Simulation summary

When a neutral Fe antisite on the B site (Fe_B) (site 1 of 2) in Fe2B2O5 (P-1) (36-atom simulation cell, with respect to the elemental phases) is calculated with DFT-HSE06 (remark: doubtful: it includes the strain energy of another functional's geometry), the defect formation energy is 4.0 eV.